amorphous SiO2 surface bearing 4.1 OH groups per nm², C6H6 adsorbed, 1.45 nm² surface unit cell by r2SCAN+rVV10 (remark: one patch of a glass that a learned potential made; the slab has a lower form) => change in the cell's dipole moment on adsorption (positive if its positive end points outward) -0.01 e Å, zero-point correction to the adsorption energy 0.02 eV, harmonic entropy of adsorption (250 °C, 1 bar) -132 J/(mol K)